Relaxed structures from a DFT study of an N vacancy near the interface of Al2SiO5 on GaN(0001)

They can include metastable forms and reference structures, such as a clean host or a free molecule. Learned potentials proposed many of the starting structures, and made any amorphous part.

A periodic cell (Al30Ga75H4N74O76Si15, charge -4, net moment 1 μB), relaxed in r2SCAN:
274
Lattice="11.4785 0 0 -0.4415 11.47 0 0.5053 -0.5656 23.5528" pbc="T T T"
N 3.586 0.925 0.028
N 4.926 6.317 0.019
N 0.477 1.626 0.056
N 8.072 5.54 0.082
N 7.256 8.595 0.067
N 9.396 10.835 0.056
N 2.662 3.984 0.151
Ga 1.02 7.895 0.183
Ga 8.472 0.672 0.511
Ga 5.383 1.499 0.481
Ga 7.569 3.728 0.57
Ga 4.478 4.535 0.602
Ga 9.902 6.009 0.599
Ga 6.685 6.816 0.639
Ga 5.869 9.831 0.59
Ga 2.787 10.527 0.595
Ga 2.241 2.192 0.695
Ga 10.705 2.969 0.671
Ga 1.388 5.376 0.744
Ga 3.552 7.565 0.681
Ga 9.033 9.01 0.685
Ga -0.284 11.286 0.678
N 8.49 0.65 2.485
N 5.414 1.428 2.466
N 7.611 3.716 2.529
N 5.874 9.862 2.549
N 2.31 2.156 2.622
N 10.705 2.939 2.611
N 4.529 4.476 2.575
N 9.846 6.003 2.567
N 6.748 6.782 2.594
N 0.604 8.275 2.571
N 8.983 9.056 2.613
N 2.778 10.589 2.557
N -0.318 11.335 2.607
N 1.438 5.216 2.711
N 3.685 7.542 2.67
Ga 6.733 0.169 3.172
Ga 3.657 0.889 3.191
Ga 0.547 1.648 3.245
Ga 8.925 2.432 3.175
Ga 5.846 3.203 3.174
Ga 2.77 3.952 3.232
Ga 11.148 4.729 3.248
Ga 8.078 5.507 3.185
Ga 4.985 6.258 3.22
Ga 1.89 7.04 3.234
Ga 10.353 7.788 3.191
Ga 7.196 8.569 3.199
Ga 4.105 9.33 3.214
Ga 1.015 10.023 3.191
Ga 9.384 10.851 3.205
N 6.74 0.162 5.138
N 8.939 2.435 5.138
N 5.854 3.202 5.136
N 3.653 0.906 5.158
N 0.554 1.665 5.199
N 2.773 3.951 5.195
N 11.147 4.727 5.198
N 8.068 5.5 5.151
N 4.98 6.255 5.178
N 1.894 7.032 5.213
N 10.285 7.8 5.176
N 7.18 8.571 5.162
N 4.096 9.34 5.178
N 1.008 10.096 5.179
N 9.385 10.862 5.162
Ga 11.595 -0.125 5.827
Ga 8.505 0.659 5.794
Ga 5.408 1.427 5.785
Ga 2.327 2.174 5.821
Ga 10.703 2.943 5.799
Ga 7.619 3.713 5.771
Ga 4.534 4.478 5.797
Ga 1.45 5.245 5.796
Ga 9.835 6.021 5.788
Ga 6.737 6.78 5.782
Ga 3.662 7.545 5.799
Ga 0.574 8.316 5.816
Ga 8.953 9.071 5.791
Ga 5.854 9.847 5.799
Ga 2.764 10.597 5.823
N 5.395 1.442 7.74
N 7.615 3.718 7.734
N 9.842 6.026 7.743
N 6.723 6.786 7.739
N 11.576 -0.117 7.806
N 8.511 0.667 7.754
N 2.314 2.179 7.798
N 10.707 2.954 7.758
N 4.518 4.493 7.752
N 1.448 5.255 7.76
N 3.662 7.549 7.758
N 0.578 8.339 7.79
N 8.946 9.08 7.759
N 5.844 9.854 7.761
N 2.758 10.599 7.798
Ga 8.065 5.519 8.318
Ga 6.732 0.181 8.357
Ga 3.651 0.902 8.422
Ga 0.533 1.67 8.411
Ga 8.946 2.452 8.384
Ga 5.837 3.227 8.369
Ga 2.761 3.981 8.395
Ga 11.164 4.74 8.361
Ga 4.959 6.268 8.403
Ga 1.903 7.044 8.387
Ga 10.288 7.815 8.372
Ga 7.174 8.57 8.37
Ga 4.082 9.315 8.432
Ga 9.363 10.85 8.444
Ga 1.001 10.119 8.483
N 6.723 0.218 10.291
N 5.825 3.251 10.323
N 11.174 4.745 10.327
N 8.078 5.541 10.254
N 1.913 7.043 10.335
N 10.315 7.806 10.324
N 7.159 8.56 10.317
N 3.647 0.903 10.403
N 0.505 1.673 10.391
N 8.952 2.478 10.357
N 2.75 3.988 10.373
N 4.949 6.25 10.372
N 4.085 9.29 10.397
N 9.315 10.845 10.444
N 0.992 10.158 10.52
Ga 5.408 1.456 10.945
Ga 2.291 2.189 10.894
Ga 7.605 3.784 10.852
Ga 9.837 6.032 10.852
Ga 6.722 6.776 10.892
Ga 0.597 8.312 10.945
Ga 5.857 9.875 10.9
Ga 8.447 0.707 10.998
Ga 10.703 2.994 10.983
Ga 4.508 4.495 11.032
Ga 1.446 5.288 10.953
Ga 8.92 9.008 11.033
Ga 11.491 -0.083 11.097
Ga 3.655 7.517 11.116
Ga 2.826 10.581 11.127
H 8.978 8.627 12.517
O 6.026 10.326 12.621
O 7.558 3.859 12.708
O 9.787 5.694 12.717
O 6.84 6.445 12.697
O 5.44 1.826 12.814
O 2.223 2.128 12.771
O 0.975 8.164 12.776
O 8.325 1.119 12.88
O 11.086 3.176 12.914
O 4.174 4.179 12.918
O 1.198 5.466 12.868
O 3.586 7.105 12.913
O 3.35 10.462 12.903
O 11.052 0.4 12.968
Al 7.084 2.298 13.419
Al 0.604 1.798 13.522
Al 11.149 4.856 13.469
Al 8.178 5.458 13.498
Al 3.858 2.274 13.607
Al 2.144 6.699 13.775
Al 9.481 0.252 13.962
O 8.137 10.142 14.043
Si 6.45 10.107 14.117
Si 0.556 8.845 14.185
Al 6.357 7.08 14.3
Si 4.276 4.799 14.438
O 1.334 10.239 14.401
Si 2.876 10.829 14.377
O 10.499 8.914 14.482
O 8.131 7.088 14.635
O 3.439 0.93 14.658
O 5.948 8.683 14.677
O 8.669 4.53 14.906
O 5.554 5.636 14.856
Al 8.838 8.684 14.866
O 7.026 2.459 15.086
O 4.073 3.291 15.141
O 2.942 5.542 15.075
O 1.154 7.576 15.097
O 6.452 -0.246 15.167
O 0.754 1.724 15.199
O 11.159 5.275 15.239
O 9.662 0.806 15.56
O 3.54 10.3 15.839
Si 9.733 4.781 16.01
Al 0.077 6.759 16.422
O 8.649 9.327 16.427
Al 0.99 0.775 16.556
Si 6.579 2.455 16.58
Al 5.604 -0.331 16.669
Al 3.528 2.418 16.731
O 5.21 1.539 16.821
O 10.104 3.367 16.759
O 0.724 10.537 16.809
O 1.788 3.51 16.863
Al 2.789 5.056 16.928
O 9.692 6.121 16.958
Al 9.42 1.475 17.109
O 6.526 3.898 17.246
O 2.617 0.968 17.296
O 1.471 6.185 17.341
O 11.142 8.133 17.416
Al 2.637 10.655 17.379
O 7.642 1.565 17.502
Al 0.244 3.223 17.59
O 3.912 6.598 17.585
O 6.728 6.741 17.734
O 3.946 3.875 17.776
Si 8.137 9.738 17.849
O 6.518 10.158 17.775
O 11.31 1.393 17.863
Si 0.372 9.422 17.951
O 2.018 9.072 18.144
O 4.187 10.833 18.213
O 9.319 -0.244 18.298
Al 8.437 6.716 18.266
Al 2.442 7.343 18.336
Si 5.315 6.883 18.479
Al 5.489 4.083 18.633
O 8.429 8.447 18.79
O 11.317 4.087 19.018
O 9.185 2.51 19.148
O 8.83 5.256 19.248
O 4.941 8.305 19.152
Al 5.396 10.042 19.211
O 11.23 10.237 19.153
Al 10.736 0.189 19.263
Al 7.54 1.761 19.391
O 5.302 5.607 19.542
Si 9.792 4.026 19.577
O 6.183 2.836 19.656
O 2.052 6.883 19.881
O 7.052 0.145 20.009
O 10.683 0.917 20.912
O 5.33 10.011 21.051
O 1.703 -0.381 21.247
O 10.13 3.674 21.184
O 11.408 5.917 21.192
O 2.925 9.105 21.21
O 7.744 2.127 21.276
O 1.439 2.614 21.309
O 9.311 7.387 21.264
O 0.169 8.659 21.329
O 7.997 9.851 21.309
O 4.585 2.882 21.403
Si 2.293 6.564 21.433
O 6.279 7.532 21.359
Si 6.25 3.039 21.509
O 6.7 4.583 21.491
O 2.214 4.874 21.464
Si 6.725 10.803 21.474
Al 0.419 4.274 21.619
Al 5.585 5.918 21.579
O 3.965 6.725 21.565
Al 4.554 8.47 21.626
Al 9.466 2.094 21.66
Al 7.867 8.152 21.733
Al 0.873 1.015 21.754
Si 10.826 7.292 21.77
Si 1.492 9.559 21.756
Al 3.004 3.356 21.861
H 4.015 0.339 22.562
H 8.526 4.999 22.614
H 9.91 10.193 22.59
N 7.182 -0.32 23.228
N 6.31 2.711 23.386
N 9.46 1.896 23.496
N 11.661 4.121 23.519
N 10.862 7.221 23.525
N 4.658 8.771 23.523
N 1.531 9.508 23.509

A periodic cell (Al30Ga75H4N74O76Si15, charge -3), relaxed in r2SCAN:
274
Lattice="11.4785 0 0 -0.4415 11.47 0 0.5053 -0.5656 23.5528" pbc="T T T"
N 3.596 0.946 0.046
N 7.28 8.547 0.04
N 0.466 1.635 0.085
N 2.642 4.01 0.093
N 8.046 5.562 0.08
N 4.824 6.403 0.093
N 10.428 7.822 0.074
N 9.401 10.839 0.062
Ga 8.487 0.706 0.49
Ga 5.401 1.5 0.475
Ga 7.561 3.733 0.559
Ga 4.435 4.572 0.635
Ga 9.895 6.01 0.629
Ga 5.94 9.86 0.559
Ga 2.815 10.559 0.617
Ga 2.242 2.213 0.704
Ga 10.681 2.966 0.681
Ga 1.349 5.425 0.704
Ga 6.645 6.822 0.673
Ga 3.5 7.757 0.727
Ga 1.05 8.033 0.723
Ga 9.018 9.025 0.708
Ga -0.292 11.313 0.711
N 8.501 0.665 2.47
N 5.426 1.429 2.462
N 7.614 3.724 2.52
N 5.891 9.865 2.527
N 2.312 2.169 2.623
N 10.702 2.949 2.614
N 4.519 4.487 2.588
N 9.846 6.009 2.578
N 6.745 6.784 2.609
N 0.613 8.28 2.646
N 8.982 9.064 2.625
N 2.79 10.601 2.573
N -0.313 11.337 2.63
N 1.445 5.227 2.699
N 3.688 7.557 2.708
Ga 6.745 0.174 3.167
Ga 3.67 0.908 3.197
Ga 8.922 2.442 3.183
Ga 5.848 3.209 3.168
Ga 2.764 3.96 3.247
Ga 8.073 5.505 3.198
Ga 4.983 6.265 3.241
Ga 10.325 7.788 3.228
Ga 7.192 8.575 3.215
Ga 4.125 9.348 3.236
Ga 1.036 10.064 3.238
Ga 9.38 10.866 3.217
Ga 0.547 1.663 3.254
Ga 11.159 4.734 3.254
Ga 1.922 7.014 3.311
N 6.744 0.164 5.132
N 8.939 2.441 5.14
N 5.854 3.208 5.13
N 3.655 0.914 5.159
N 0.555 1.671 5.201
N 2.771 3.958 5.203
N 11.15 4.734 5.2
N 8.069 5.505 5.156
N 4.981 6.259 5.193
N 10.287 7.806 5.187
N 7.18 8.575 5.169
N 4.104 9.349 5.191
N 1.013 10.1 5.197
N 9.385 10.867 5.168
N 1.896 7.035 5.25
Ga 11.593 -0.115 5.835
Ga 8.504 0.666 5.799
Ga 5.414 1.433 5.783
Ga 2.328 2.178 5.827
Ga 10.701 2.949 5.802
Ga 7.616 3.716 5.775
Ga 4.536 4.48 5.804
Ga 1.447 5.241 5.82
Ga 9.834 6.022 5.797
Ga 6.739 6.784 5.794
Ga 3.673 7.555 5.82
Ga 0.573 8.323 5.842
Ga 8.949 9.078 5.803
Ga 5.862 9.856 5.813
Ga 2.773 10.608 5.837
N 5.397 1.445 7.737
N 7.612 3.721 7.733
N 9.839 6.028 7.745
N 6.722 6.791 7.747
N 11.573 -0.113 7.807
N 8.508 0.67 7.756
N 2.312 2.182 7.797
N 10.705 2.957 7.757
N 4.517 4.495 7.755
N 1.444 5.259 7.771
N 3.662 7.557 7.77
N 0.575 8.344 7.801
N 8.943 9.081 7.763
N 5.844 9.857 7.77
N 2.76 10.604 7.804
Ga 8.061 5.519 8.321
Ga 6.73 0.184 8.363
Ga 3.654 0.91 8.418
Ga 0.532 1.674 8.406
Ga 8.943 2.456 8.381
Ga 5.837 3.227 8.369
Ga 2.76 3.982 8.396
Ga 11.158 4.742 8.364
Ga 4.958 6.271 8.405
Ga 1.902 7.048 8.395
Ga 10.283 7.815 8.377
Ga 7.173 8.574 8.382
Ga 4.083 9.322 8.444
Ga 9.36 10.852 8.441
Ga 1.001 10.125 8.482
N 6.719 0.215 10.297
N 5.822 3.247 10.321
N 11.166 4.745 10.325
N 8.071 5.537 10.255
N 1.907 7.048 10.338
N 10.311 7.802 10.323
N 7.156 8.563 10.331
N 3.648 0.913 10.393
N 0.503 1.674 10.384
N 8.947 2.478 10.353
N 2.742 3.99 10.369
N 4.942 6.254 10.37
N 4.081 9.297 10.409
N 9.31 10.843 10.435
N 0.989 10.16 10.511
Ga 2.289 2.191 10.884
Ga 7.598 3.78 10.855
Ga 1.438 5.29 10.941
Ga 9.829 6.03 10.85
Ga 6.716 6.774 10.887
Ga 0.59 8.317 10.938
Ga 5.854 9.877 10.915
Ga 8.446 0.708 10.982
Ga 5.408 1.456 10.95
Ga 10.698 2.992 10.971
Ga 4.504 4.496 11.011
Ga 8.922 9.006 11.032
Ga 11.489 -0.085 11.07
Ga 3.65 7.52 11.113
Ga 2.818 10.597 11.111
H 9.018 8.633 12.518
O 5.985 10.324 12.644
O 7.547 3.84 12.713
O 9.768 5.677 12.713
O 6.823 6.427 12.688
O 5.446 1.813 12.828
O 2.227 2.099 12.764
O 1.17 5.479 12.849
O 0.949 8.19 12.773
O 11.056 0.373 12.935
O 8.325 1.097 12.869
O 11.083 3.163 12.901
O 4.17 4.169 12.887
O 3.571 7.117 12.912
O 3.32 10.579 12.895
Al 7.095 2.277 13.432
Al 0.595 1.78 13.494
Al 11.136 4.843 13.452
Al 8.161 5.442 13.489
Al 3.86 2.278 13.583
Al 2.122 6.701 13.754
Al 9.488 0.204 13.909
O 8.126 10.108 14.032
Si 6.441 10.083 14.126
Si 0.542 8.862 14.186
Al 6.344 7.068 14.285
Si 4.267 4.801 14.399
O 1.325 10.255 14.414
Si 2.851 10.878 14.378
O 10.491 8.921 14.532
O 8.121 7.067 14.617
O 3.436 0.981 14.723
O 5.929 8.663 14.683
O 5.534 5.634 14.843
O 8.626 4.515 14.908
Al 8.821 8.658 14.863
O 2.902 5.499 15.011
O 7.088 2.396 15.112
O 4.099 3.294 15.111
O 1.146 7.584 15.085
O 6.483 -0.282 15.206
O 0.731 1.691 15.166
O 11.12 5.263 15.222
O 9.681 0.736 15.511
O 3.528 10.317 15.818
Si 9.7 4.762 15.999
Al 11.52 6.754 16.38
O 8.538 9.226 16.442
Al 0.968 0.813 16.561
Al 3.568 2.335 16.628
Si 6.626 2.446 16.601
Al 5.581 -0.336 16.663
O 5.26 1.508 16.829
O 10.051 3.359 16.784
O 1.689 3.489 16.814
Al 2.729 4.973 16.834
O 0.657 10.569 16.818
O 9.665 6.109 16.944
Al 9.431 1.374 17.046
O 6.49 3.894 17.241
O 1.461 6.167 17.246
O 2.605 0.965 17.288
Al 2.593 10.665 17.338
O 3.924 6.542 17.385
O 11.121 8.122 17.405
O 7.722 1.632 17.571
Al 11.664 3.25 17.607
O 3.881 3.794 17.705
O 6.715 6.745 17.71
O 11.268 1.409 17.876
Si 0.342 9.42 17.933
Si 8.124 9.707 17.874
O 6.508 10.161 17.866
Al 2.5 7.371 18.079
O 2.002 9.076 18.051
O 9.368 -0.29 18.22
Al 8.419 6.731 18.216
O 4.146 10.793 18.184
Si 5.262 6.786 18.375
Al 5.399 4.015 18.599
O 8.427 8.426 18.836
O 11.317 4.207 19.005
O 4.786 8.181 19.068
Al 5.27 9.852 19.114
O 11.231 10.203 19.18
Al 10.727 0.163 19.27
O 8.821 5.341 19.287
O 9.219 2.606 19.35
O 5.155 5.555 19.443
Al 7.573 1.874 19.462
O 6.112 2.807 19.644
Si 9.809 4.136 19.603
O 2.105 6.938 19.646
O 7.483 0.273 20.179
O 10.665 0.937 20.905
O 5.45 10.019 20.891
Si 2.304 6.236 21.005
O 2.396 4.632 21.079
O 1.707 -0.343 21.235
O 10.223 3.868 21.219
O 2.962 9.171 21.219
O 7.731 2.389 21.337
O 9.492 7.221 21.337
O 8.067 9.689 21.339
O 4.582 2.492 21.448
O 1.399 2.558 21.362
O 6.221 7.495 21.358
O 0.305 8.65 21.37
Si 6.872 10.749 21.439
O 6.383 4.584 21.504
O 0.607 6.113 21.492
Al 9.464 2.212 21.582
Si 6.169 2.999 21.567
O 3.749 6.743 21.615
Al 4.564 8.547 21.63
Al 0.51 4.181 21.682
Al 5.423 5.965 21.73
Al 7.927 7.994 21.704
Al 0.804 0.981 21.798
Al 3.057 3.162 21.822
Si 1.554 9.642 21.8
Si 10.983 7.357 21.916
H 4.042 0.38 22.579
H 8.531 5.03 22.612
H 9.904 10.189 22.597
N 7.232 -0.328 23.19
N 9.461 1.925 23.439
N 6.276 2.744 23.437
N 11.634 4.109 23.523
N 4.73 8.875 23.475
N 1.539 9.582 23.534

A periodic cell (Al30Ga75H4N74O76Si15, charge -2, net moment 1 μB), relaxed in r2SCAN:
274
Lattice="11.4785 0 0 -0.4415 11.47 0 0.5053 -0.5656 23.5528" pbc="T T T"
N 3.629 0.883 0.045
N 11.286 4.805 0.039
N 4.879 6.32 0.016
N 7.259 8.55 0.042
N 0.988 10.301 0.001
N 0.449 1.685 0.082
N 2.717 3.837 0.084
N 8.105 5.574 0.097
N 10.426 7.874 0.113
N 9.368 10.859 0.079
Ga 8.466 0.735 0.484
Ga 5.409 1.49 0.469
Ga 7.588 3.747 0.554
Ga 4.468 4.523 0.602
Ga 6.641 6.805 0.642
Ga 3.253 7.394 0.637
Ga 5.847 9.785 0.558
Ga 2.819 10.525 0.626
Ga 2.258 2.122 0.705
Ga 10.727 3.058 0.685
Ga 1.649 5.357 0.742
Ga 9.932 6.043 0.664
Ga 0.881 8.383 0.694
Ga 8.97 9.053 0.727
Ga -0.361 11.404 0.738
N 8.467 0.681 2.471
N 5.403 1.433 2.465
N 7.597 3.735 2.52
N 5.843 9.861 2.526
N 2.29 2.157 2.635
N 10.681 2.971 2.62
N 4.497 4.476 2.573
N 9.822 6.035 2.606
N 6.702 6.789 2.595
N 3.592 7.539 2.628
N 8.933 9.085 2.642
N 2.749 10.601 2.582
N 1.409 5.228 2.723
N 0.545 8.336 2.668
N -0.358 11.37 2.654
Ga 6.712 0.169 3.157
Ga 3.652 0.903 3.201
Ga 8.902 2.454 3.177
Ga 5.83 3.214 3.159
Ga 2.745 3.957 3.243
Ga 8.038 5.52 3.191
Ga 4.92 6.271 3.19
Ga 7.144 8.575 3.207
Ga 4.069 9.313 3.183
Ga 9.338 10.885 3.228
Ga 0.523 1.689 3.268
Ga 11.13 4.748 3.264
Ga 1.852 7.033 3.29
Ga 10.274 7.819 3.253
Ga 0.994 10.104 3.268
N 6.716 0.166 5.128
N 8.915 2.447 5.139
N 5.832 3.214 5.127
N 3.632 0.916 5.166
N 0.529 1.684 5.216
N 2.746 3.96 5.202
N 11.117 4.744 5.212
N 8.037 5.513 5.153
N 4.94 6.27 5.158
N 1.853 7.047 5.241
N 10.25 7.818 5.209
N 7.147 8.579 5.165
N 4.068 9.34 5.16
N 0.982 10.119 5.219
N 9.354 10.877 5.179
Ga 11.561 -0.1 5.843
Ga 8.472 0.675 5.797
Ga 5.392 1.439 5.778
Ga 2.308 2.183 5.827
Ga 10.673 2.959 5.806
Ga 7.592 3.724 5.768
Ga 4.512 4.49 5.787
Ga 1.421 5.249 5.808
Ga 9.8 6.029 5.798
Ga 6.699 6.788 5.776
Ga 3.636 7.556 5.803
Ga 0.541 8.335 5.843
Ga 8.91 9.089 5.806
Ga 5.822 9.855 5.793
Ga 2.755 10.606 5.829
N 5.379 1.449 7.733
N 7.594 3.724 7.729
N 4.5 4.499 7.744
N 9.817 6.032 7.746
N 6.698 6.791 7.733
N 11.552 -0.106 7.813
N 8.486 0.676 7.755
N 2.296 2.185 7.799
N 10.684 2.961 7.76
N 1.425 5.261 7.764
N 3.64 7.557 7.757
N 0.554 8.351 7.802
N 8.917 9.087 7.764
N 5.819 9.86 7.755
N 2.743 10.606 7.8
Ga 8.038 5.523 8.315
Ga 6.708 0.184 8.354
Ga 3.638 0.912 8.413
Ga 0.514 1.683 8.405
Ga 8.922 2.46 8.38
Ga 5.818 3.232 8.363
Ga 2.744 3.989 8.388
Ga 11.14 4.748 8.359
Ga 4.937 6.273 8.398
Ga 1.882 7.049 8.384
Ga 10.26 7.819 8.371
Ga 7.145 8.574 8.371
Ga 4.063 9.32 8.434
Ga 9.336 10.857 8.437
Ga 0.983 10.131 8.475
N 8.058 5.537 10.248
N 6.704 0.214 10.287
N 8.935 2.479 10.349
N 5.809 3.25 10.315
N 11.154 4.746 10.318
N 1.892 7.049 10.325
N 10.295 7.805 10.313
N 7.137 8.563 10.318
N 3.637 0.913 10.387
N 0.494 1.68 10.378
N 2.732 3.994 10.363
N 4.93 6.254 10.362
N 4.065 9.296 10.396
N 9.298 10.845 10.427
N 0.975 10.165 10.498
Ga 9.817 6.031 10.847
Ga 5.399 1.457 10.945
Ga 2.282 2.195 10.88
Ga 7.586 3.782 10.856
Ga 1.425 5.293 10.936
Ga 6.706 6.773 10.886
Ga 0.574 8.318 10.927
Ga 5.838 9.876 10.911
Ga 8.432 0.705 10.976
Ga 10.687 2.995 10.97
Ga 4.493 4.497 11.014
Ga 8.903 9.007 11.022
Ga 11.478 -0.079 11.056
Ga 3.634 7.519 11.103
Ga 2.807 10.595 11.107
H 9.009 8.633 12.503
O 6.001 10.323 12.633
O 7.551 3.831 12.712
O 9.773 5.669 12.704
O 6.833 6.423 12.681
O 0.945 8.193 12.745
O 5.456 1.805 12.819
O 2.234 2.088 12.755
O 1.174 5.466 12.842
O 11.071 0.365 12.917
O 8.336 1.085 12.855
O 11.088 3.155 12.889
O 4.174 4.156 12.887
O 3.57 7.105 12.895
O 3.325 10.554 12.881
Al 7.107 2.264 13.431
Al 0.604 1.774 13.494
Al 11.137 4.835 13.454
Al 8.17 5.434 13.494
Al 3.867 2.257 13.585
Al 2.142 6.668 13.759
Al 9.5 0.186 13.895
O 8.139 10.092 14.021
Si 6.455 10.074 14.117
Si 0.553 8.847 14.168
Al 6.356 7.061 14.282
Si 4.29 4.778 14.404
O 1.346 10.23 14.412
Si 2.872 10.851 14.374
O 10.502 8.913 14.511
O 8.131 7.057 14.616
O 3.453 0.953 14.706
O 5.933 8.655 14.667
O 5.558 5.617 14.833
O 8.665 4.503 14.9
Al 8.838 8.648 14.865
O 2.93 5.483 15.017
O 7.126 2.383 15.11
O 4.125 3.271 15.113
O 1.158 7.563 15.056
O 6.504 -0.289 15.197
O 0.753 1.699 15.164
O 11.144 5.254 15.222
O 9.707 0.728 15.488
O 3.557 10.302 15.817
Si 9.725 4.754 16.006
Al 11.551 6.749 16.374
O 8.569 9.232 16.439
Al 1.028 0.84 16.567
Si 6.679 2.443 16.604
Al 5.625 -0.361 16.67
Al 3.642 2.334 16.659
O 5.317 1.498 16.839
O 10.077 3.353 16.799
O 0.709 10.592 16.821
O 1.713 3.492 16.85
Al 2.758 4.969 16.857
O 9.69 6.101 16.95
Al 9.482 1.365 17.023
O 6.529 3.897 17.226
O 1.496 6.179 17.24
O 2.662 0.975 17.292
Al 2.635 10.665 17.341
O 3.96 6.517 17.423
O 11.15 8.137 17.367
O 7.787 1.642 17.574
Al 11.685 3.257 17.636
O 3.931 3.797 17.72
O 6.742 6.724 17.746
O 6.531 10.14 17.85
O 11.298 1.408 17.878
Si 0.378 9.425 17.913
Si 8.151 9.702 17.873
O 2.034 9.071 18.046
Al 2.537 7.371 18.092
O 9.391 -0.29 18.233
Al 8.453 6.726 18.232
O 4.183 10.791 18.192
Si 5.293 6.792 18.412
Al 5.461 4.022 18.604
O 8.463 8.425 18.836
O 11.343 4.216 19.03
O 4.809 8.196 19.07
Al 5.315 9.876 19.15
O 11.266 10.193 19.169
Al 10.767 0.151 19.268
O 8.865 5.356 19.316
O 9.247 2.616 19.433
Al 7.609 1.821 19.462
O 5.199 5.553 19.497
O 6.197 2.82 19.63
Si 9.845 4.152 19.648
O 2.115 6.916 19.648
O 7.346 0.198 20.118
O 10.687 0.926 20.904
Si 2.329 6.275 21.035
O 5.41 9.972 20.953
O 1.752 -0.293 21.216
O 2.401 4.666 21.173
O 10.275 3.894 21.269
O 6.255 7.481 21.341
O 2.919 9.126 21.27
O 8.059 9.705 21.332
O 7.752 2.247 21.35
O 1.411 2.584 21.358
O 4.636 2.573 21.394
O 9.507 7.232 21.375
O 0.256 8.731 21.415
Si 6.833 10.731 21.448
Si 6.242 2.993 21.546
O 6.565 4.565 21.48
Al 9.5 2.221 21.566
Al 5.508 5.91 21.639
O 0.648 6.181 21.554
O 3.803 6.73 21.599
Al 0.568 4.226 21.729
Al 7.933 8.005 21.706
Al 4.536 8.496 21.673
Al 0.82 1.008 21.793
Al 3.085 3.143 21.815
Si 1.536 9.694 21.811
Si 10.993 7.4 21.945
H 4.058 0.316 22.579
H 8.586 5.043 22.629
H 9.888 10.209 22.614
N 7.21 -0.358 23.204
N 9.508 1.965 23.442
N 6.324 2.718 23.423
N 4.622 8.714 23.532
